Crystal; Space group; Case; Method; Largest atomic spin magnetic moment [Bohr magnetons]
cobalt diiodide; -; 2D sheet, at the lattice parameters of CdI2; MS2; 2.461
tetragonal Sr2CrTaO6; P4/mbm; ferromagnetic; TASK; 2.925